First-principles data

TlSbO3 (Fd-3m) was studied in G0W0 with spin-orbit coupling, where its calculated band gap equals 1.27 eV. Within r2SCAN, monoclinic NaCa2SbTe4 (#8) is found to have a calculated band gap of 1.52 eV. When Cs2PbI2Cl2 (I4/mmm) is measured, the optical gap is 3.01 eV (diffuse reflectance). Within r2SCAN+rVV10, Ruddlesden–Popper Cs2PbI2Cl2 is found to have a calculated band gap of 2.73 eV. Within r2SCAN, hexagonal CsLaO2 (#194) is found to have a calculated band gap of 3.36 eV. orthorhombic ZrTa4H5 (#66) was studied in r2SCAN, where its calculated band gap equals 0.00 eV. orthorhombic NaPd3H2 (#65) was studied in r2SCAN, where its calculated band gap equals 0.00 eV. Within DD-RSH-CAM with spin-orbit coupling, orthorhombic Cs2TeSe4 (#63) is found to have a calculated band gap of 2.02 eV. Within r2SCAN+rVV10, rhombohedral CaMgBr4 (#166) is found to have a calculated band gap of 4.75 eV. Within HSE06, tetragonal Cs2PtAt6 (#139) is found to have a calculated band gap of 0.21 eV. BeSiAs2 (P-4m2) was studied in HSE06, where its calculated band gap equals 1.32 eV. Within r2SCAN, orthorhombic BeSiN2 (Pna21) is found to have a calculated band gap of 5.80 eV. rhombohedral Li5Sr4Ta7O24 (#146) was studied in HSE06, where its calculated band gap equals 4.81 eV.